formula; system; method; remark; result
gas-phase reaction IrBr3 + SiH4 → IrHBr2 + SiH3Br; -; ωB97M(2)//PBE0-D3(BJ); "not checked against measurements; a ground state's spin is unsure"; reaction enthalpy at 298 K -70.0 kJ/mol
gas-phase reaction CH3NNH → CH3 + NHN; -; ωB97M-V//PBE0-D3(BJ); -; reaction enthalpy at 298 K 218.4 kJ/mol
NbF5 + Al(N(CH3)2)3 → Nb(N(CH3)2)F4 + Al(N(CH3)2)2F (ligand exchange, gas phase); -; r²SCAN-D4//ωB97X-D3(BJ); not checked against measurements; reaction enthalpy at 298 K -59.3 kJ/mol
gas-phase reaction Cu(OEt) → Cu(OH) + C2H4; -; ωB97M-V//PBE0-D3(BJ); not checked against measurements; "reaction enthalpy at 298 K 49.2 kJ/mol; Gibbs energy of reaction at 298 K and 1 bar 6 kJ/mol; Gibbs energy of reaction at 500 K and 1 bar -24 kJ/mol; Gibbs energy of reaction at 700 K and 1 bar -54 kJ/mol"
gas-phase reaction GaMe2(NEt2) → GaHMe2 + EtN=CHMe; -; CCSD(T)//PBE0-D3(BJ); not checked against measurements; reaction enthalpy at 298 K 127.2 kJ/mol
gas-phase reaction BiH2(OtBu) → BiH + tBuOH; -; ωB97M-V//PBE0-D3(BJ); "not checked against measurements; spin-orbit coupling is treated only roughly"; "reaction enthalpy at 298 K -6.9 kJ/mol; Gibbs energy of reaction at 298 K and 1 bar -48 kJ/mol; Gibbs energy of reaction at 500 K and 1 bar -76 kJ/mol; Gibbs energy of reaction at 700 K and 1 bar -104 kJ/mol"
gas-phase ligand exchange Al(CH3CH(CH3)O)(CH3)2 + SiH2Cl2 → Al(CH3CH(CH3)O)(CH3)Cl + SiH2ClCH3; -; PBE0-D3(BJ)//ωB97X-D3(BJ); not checked against measurements; reaction enthalpy at 298 K -80.7 kJ/mol
the gas-phase reaction Al(hfac)Cl2 → Al(CF3)Cl2 + CF3C(O)CHCO; hfac: hexafluoroacetylacetonate; CCSD(T)//PBE0-D3(BJ); not checked against measurements; reaction enthalpy at 298 K 358.7 kJ/mol
gas-phase reaction WI6 + H2O → WI5(OH) + HI; -; r²SCAN-D4//PBE0-D3(BJ); not checked against measurements; reaction enthalpy at 298 K -10.3 kJ/mol
vapor-phase conversion of MoF6 and Si2H6 into MoHF5 and SiH3SiH2F by exchange of ligands; -; CCSD(T)//ωB97X-D3(BJ); not checked against measurements; reaction enthalpy at 298 K -7.5 kJ/mol
vapor-phase conversion of MoO2F2 and AlI3 into MoO2FI and AlFI2 by exchange of ligands; -; ωB97M-V//ωB97X-D3(BJ); not checked against measurements; "reaction enthalpy at 298 K -29.6 kJ/mol; Gibbs energy of reaction at 100 °C and 1 bar -37.0 kJ/mol; Gibbs energy of reaction at 200 °C and 1 bar -39.3 kJ/mol; Gibbs energy of reaction at 300 °C and 1 bar -41.7 kJ/mol; Gibbs energy of reaction at 400 °C and 1 bar -44.1 kJ/mol"
gas-phase reaction SiH3OH → SiH2OH + H; -; ωB97M(2)//PBE0-D3(BJ); not checked against measurements; reaction enthalpy at 298 K 389.2 kJ/mol
gas-phase reaction CH3CH(CH3)NCHCHNH → CH3CHCH2 + NHCHCHNH; -; ωB97M(2)//PBE0-D3(BJ); not checked against measurements; reaction enthalpy at 298 K 97.4 kJ/mol
gas-phase reaction Sn(iPr)(NMe2)3 + NH3 → Sn(NH2)(NMe2)3 + C3H8; -; r²SCAN-D4//PBE0-D3(BJ); not checked against measurements; reaction enthalpy at 298 K -24.5 kJ/mol
gas-phase reaction GaH2(CF3) → GaH + CHF3; -; ωB97M-V//PBE0-D3(BJ); not checked against measurements; "reaction enthalpy at 298 K 30.9 kJ/mol; Gibbs energy of reaction at 298 K and 1 bar -5 kJ/mol; Gibbs energy of reaction at 500 K and 1 bar -29 kJ/mol; Gibbs energy of reaction at 700 K and 1 bar -52 kJ/mol"
the gas-phase abstraction Ru(PhEt)(chd) + H → Ru(cyclo[C(CH2CH2)CHCHCHCHCH])(chd) + H2; PhEt: ethylbenzene, chd: 1,3-cyclohexadiene; r²SCAN-D4//ωB97X-D3(BJ); the same calculation in ωB97M-V missed its lab check on transition metals' reaction enthalpies; reaction enthalpy at 298 K -26.3 kJ/mol